Simulation summary

pair of bare W(110) and, as its reference, amorphous HfO2 with 6.7 OH/nm², initial uptake of tetrakis(dimethylamido)hafnium after the inhibitor 1,3-dimethylimidazol-2-ylidene (100 Pa; a full layer wherever it stays), precursor at 10 Pa by transition-state theory on optB88-vdW//r2SCAN+rVV10 (no better than guessing on published processes) (remark: r2SCAN+rVV10 missed its lab check on sticking probabilities; first steps on ideal surfaces, not a film's selectivity; one patch of a glass that a learned potential made; this approach missed its lab check on selectivity; uptake on W(110) is rough) -> log10 of the uptake rate on W(110) over that on HfO2 (150 °C) -18.8, log10 of the uptake rate on W(110) over that on HfO2 (250 °C) -17.3, log10 of the uptake rate on W(110) over that on HfO2 (350 °C) -16.2